Simulation summary

| compound | symmetry | system | method | remark | defect formation enthalpy ΔHf [eV] |
|---|---|---|---|---|---|
| Nb₄W₂RuCu | R3̄m | neutral v(Nb) (next to 3 Cu, 1 Ru and 4 W), 32-atom cell, μi = μi(pure element) | DFT-HSE06 | doubtful: it includes the strain energy of another functional's geometry | 4.0 |
| ZrSnS₂Se₂ | Cm | neutral Sn(Zr) (site 2 of 2), 24-atom cell, μi = μi(pure element) | LAK | doubtful: it includes the strain energy of another functional's geometry | 3.6 |
| LaRhAl₄Si₂ | P4/mmm | neutral Cᵢ, 32-atom cell, μi = μi(pure element) | DFT-HSE06 | doubtful: it includes the strain energy of another functional's geometry | 2.2 |
| Ca₂MgAg₃Al₄ | P4̄m2 | neutral Al(Ag) (5-fold site), 30-atom cell, μi = μi(pure element) | DFT-PBEsol | - | 0.0 |